{"formula": "V", "sg": "Im-3m", "case": "(110) surface, 12.6 Å film", "observed": "V (bcc, Im-3m): work function 4.3 eV (photoelectric emission)", "xc": "PBE", "workfunction [eV]": 4.76}
{"formula": "(100)-oriented orthorhombic molybdenum digermanide surface", "case": "12.6 Å slab", "xc": "optB86b-vdW", "workfunction [eV]": 4.92}
{"formula": "(001)-oriented rutile vanadium(IV) oxide surface", "sg": "P42/mnm", "case": "7.1 Å slab", "observed": "VO2 (P21/c): work function 4.81 eV", "xc": "PBE", "workfunction [eV]": 4.83}
{"formula": "(11-20)-oriented S1 Sn2 Te1 surface", "sg": "R-3m", "case": "6.4 Å slab", "xc": "SCAN", "workfunction [eV]": 4.38}
{"formula": "(0001)-oriented hcp elemental silver surface", "sg": "P63/mmc", "case": "14.5 Å slab", "observed": "Ag (Fm-3m): work function 4.52 eV", "xc": "PBE+SOC", "workfunction [eV]": 4.35}
{"formula": "(100)-oriented Ni1 W2 surface", "sg": "I4/mmm", "case": "8.0 Å slab", "xc": "PBE", "workfunction [eV]": 4.04}
{"formula": "(110)-oriented CsCl-type BeNi surface", "case": "7.3 Å slab", "xc": "PBEsol", "workfunction [eV]": 5.22}
{"formula": "(10-10)-oriented Al1 As2 In1 surface", "sg": "P-3m1", "case": "13.3 Å slab", "xc": "r2SCAN", "workfunction [eV]": 5.25}
{"formula": "C2 W1 Zr1", "case": "(11-20)-cut slab, thickness ≈ 9 Å, indices referred to the ordered cell, Mo substituted for the outermost W", "xc": "PBE", "workfunction [eV]": 3.27}
{"formula": "(100)-oriented Nb1 O4 Ti1 surface", "sg": "Cmmm", "case": "13.2 Å slab", "xc": "PBEsol", "workfunction [eV]": 4.82}
{"formula": "(110)-oriented In1 Ni2 Sn1 surface", "sg": "Fm-3m", "case": "9.0 Å slab", "xc": "vdW-DF-C09", "workfunction [eV]": 4.35}
{"formula": "(100)-oriented O1 S1 W1 surface", "sg": "Cmmm", "case": "13.8 Å slab", "xc": "PW91", "workfunction [eV]": 4.76}